DFT results

In the lab, undoped KTaO3 (perovskite, Pm-3m) shows a band gap of 3.5 eV. hybrid DFT (HSE06) gives neutral Li$_\text{i}$ in KTaO$_3$ (C2/m) (periodic cell with 30 atoms) a computed widest gap near the Fermi level of 4.429 eV, a computed gap between filled and empty levels of 1.265 eV and a net spin moment of the cell of 1 μB. MACE-MPA-0 (machine-learned potential) gives Ag$_\text{Ni}$ in Y$_5$NiPb$_3$ (P6$_3$/mcm) (site fraction 1/4) a substitution energy of 0.18 eV. Experiment gives undoped GaAs (ZnS type, F-43m) a band gap of 1.35 eV (298 K). hybrid DFT (HSE06) predicts that Sb$_\text{Ga}$ in GaAs (site fraction 1/16) has a computed widest gap near the Fermi level of 0.514 eV and a computed gap between filled and empty levels of 0.143 eV. DFT-PBEsol gives Hf2TiVO8 (Imm2) a net magnetic moment of 0.08 μB per atom. DFT (LDA) gives Pb$_\text{Al}$ (site 2 of 3) in GaAl$_5$P$_6$ (R3) (site fraction 1/20) (remark: doubtful: the k-mesh, or the interpolation on it, may be too coarse) a net spin moment of the cell of 0.000 μB and a largest spin moment on one atom of 0.000 μB. HSEsol predicts that NbNiGe (I4/mmm) has a density of states within about 0.2 eV of the Fermi level of 0.518 states/eV per atom. BLYP gives a (110) slab of Co$_3$Pt$_2$Al (~8 Å thick ({110} of the parent tetragonal lattice)) a net magnetic moment of 0.78 μB per atom. rev-vdW-DF2 predicts that the (010) surface of Ti2Pt3 (Cmcm) (7.1 Å film) has a computed band gap of 0.00 eV. HISS gives a (110)-oriented W$_5$As$_4$ surface (I4/m) (slab thickness = 6.8 Å) a work function of 4.17 eV. DFT (r2SCAN) predicts that W$_2$S$_2$SeTe (Cm) has a computed smallest direct gap of 1.432 eV. r2SCAN+SOC predicts that ZrPdAg (P4/nmm) has a density of states within about 0.4 eV of the Fermi level of 0.598 states/eV per atom. LC-ωPBE predicts that CaZnSbH (R3m) has a computed widest gap near the Fermi level of 4.938 eV and a computed gap between filled and empty levels of 4.938 eV. vdW-DF-cx predicts that neutral V$_\text{Ga}$ in Ca$_5$GaGe$_2$ (I4/mcm) (32-atom supercell, elemental reference states) (remark: doubtful: it includes the strain energy of another functional's geometry) has a formation energy of 1.63 eV. PET-OMat-S (machine-learned potential) gives a (001)-oriented MgHf$_5$Ir$_6$ surface (Immm) (slab thickness = 6.5 Å) a surface energy of 1.86 J/m². PBE0 gives neutral V$_\text{O}$ (site 4 of 4) in CaMg$_2$Ti$_2$O$_7$ (Imm2) (periodic cell with 24 atoms) a computed gap between filled and empty levels of 0.000 eV, a net spin moment of the cell of 2 μB and a largest spin moment on one atom of 0.697 μB. DFT (r2SCAN) predicts that the (110) surface of Ru3B (Cmcm) (5.3 Å film) has a surface energy of 3.49 J/m². DFT-PBEsol predicts that a (001)-oriented PbTe$_2$ surface (Pa$\bar{3}$) (slab thickness = 7.6 Å) has an ionization potential of 4.36 eV. DFT-PBEsol gives the (010) surface of Fe5Ir (Cmmm) (8.6 Å film) a work function of 3.98 eV. MACE-MPA-0 (machine-learned potential) predicts that the (101) surface of Pt4GaSn (P4/mmm) (13.7 Å film) has a surface energy of 1.18 J/m². DFT-PBEsol gives neutral V$_\text{Pd}$ (next to 8 Pd, 2 W and 2 Zn) in WPd$_6$Zn (P4/mmm) (periodic cell with 32 atoms) a density of states within about 0.4 eV of the Fermi level of 0.499 states/eV per atom. DFT (LDA) predicts that a (100)-oriented PdAuSn$_6$Sb$_2$ surface (C2) (slab thickness = 11.6 Å) has a density of states within about 0.2 eV of the Fermi level of 0.408 states/eV per atom. SCAN predicts that the (110) surface of Al2GeTe (I-42d) (6.3 Å film) has an electron affinity of 4.96 eV. r2SCAN+D3(BJ) gives a neutral Na-on-Hg antisite in NaHgSe (C2/m) (24-atom cell, from the pure elements) (remark: doubtful: it includes the strain energy of another functional's geometry) a formation energy of -0.23 eV. DFT-PBEsol predicts that a (0001)-oriented Au$_2$In$_3$ surface (P6$_3$/mmc) (slab thickness = 6.6 Å) has a density of states within about 0.2 eV of the Fermi level of 0.345 states/eV per atom. SevenNet-l3i5 (machine-learned potential) gives CrPdAg$_2$ (P4/mmm) (remark: doubtful: it relaxed to a cell whose proportions differ from the given one's by over 8%) a shear modulus (Hill average) of 37.12 GPa, a Young's modulus (Hill average) of 99.07 GPa, an elastic constant C11 of 131.3 GPa, an elastic constant C12 of 88.02 GPa, an elastic constant C13 of 87.23 GPa and an elastic constant C33 of 112.8 GPa. hybrid DFT (HSE06) gives the (100) surface of VGa3 (I4/mmm) (9.2 Å film) a computed band gap of 0.00 eV. DFT (r2SCAN) predicts that Sr$_2$MgIn$_7$ (P$\bar{4}$m2) has a density of states within about 0.4 eV of the Fermi level of 0.274 states/eV per atom. DFT-PBEsol gives Sn$_\text{In}$ in antiperovskite Ti$_3$InN (site fraction 1/8) (remark: doubtful: the moment doesn't fit the electron count, so bands are partly filled on this k-mesh) a net spin moment of the cell of 1.596 μB and a largest spin moment on one atom of 0.085 μB. rev-vdW-DF2 predicts that Cd$_\text{Pt}$ in fluorite-type PtSn$_2$ (Fm$\bar{3}$m) (site fraction 1/8) (remark: doubtful: it includes the strain energy of another functional's geometry) has a substitution energy of 1.70 eV. DFT-PBEsol gives half-Heusler LiMgBi a volume of 25.6 Å³ per atom. hybrid DFT (HSE06) predicts that Mg3S2Se (Cm) has a computed band gap of 4.00 eV. PBEsol+DMFT predicts that Co$_\text{Pd}$ in Fe$_3$PtPdNi$_3$ (P4mm) (site fraction 1/4) has a largest lasting moment of a d shell in the paramagnet of 2.561 μB and a largest instantaneous moment of a d shell of 2.783 μB.